[r2SCAN+rVV10] a-TiO2 (4.1 OH/nm²), tetrakis(dimethylamido)hafnium adsorbed on a full inhibitor layer of (dimethylamino)trimethylsilane (bound by SiMe3(NMe2) + H* → SiC3H9* + C2H7N; 3.4 per nm²), less one molecule per cell,, A = 1.46 nm² per cell (remark: one patch of a glass that a learned potential made): closest approach of the molecule's N to any surface H atom = 1.55 angstrom, h(Hf) of the precursor above the uppermost heavy atom of the unperturbed layer = 0.8 angstrom, adsorbate net charge from Bader analysis = 0.12 e
[r2SCAN+rVV10] amorphous SiO2 with 4.1 Si-CH3 per nm², (dimethylamino)trimethylsilane adsorbed, 1.45 nm² cell (remark: one patch of a glass that a learned potential made; the slab may have a lower form): closest approach of the molecule's N to any surface H atom = 2.47 angstrom, adsorbate net charge from Bader analysis = 0.02 e
[r2SCAN+rVV10] a-HfO2 (6.7 OH/nm²), tetrakis(dimethylamido)hafnium adsorbed on a full inhibitor layer of ethanethiol (bound by EtSH + OH* → C2H5S* + H2O; 3.3 per nm²), less one molecule per cell,, A = 1.19 nm² per cell (remark: one patch of a glass that a learned potential made): closest approach of the molecule's N to any surface H atom = 1.71 angstrom, h(Hf) of the precursor above the uppermost heavy atom of the unperturbed layer = -0.1 angstrom, adsorbate net charge from Bader analysis = 0.05 e
[r2SCAN+rVV10] amorphous Si3N4, surface groups: 4.3 NH2/nm² + 4.3 NH/nm², bis(diethylamino)silane adsorbed, A = 2.33 nm² per cell (remark: one patch of a glass that a learned potential made; the slab has a lower form): closest approach of the molecule's N to any surface H atom = 2.17 angstrom, adsorbate net charge from Bader analysis = 0.00 e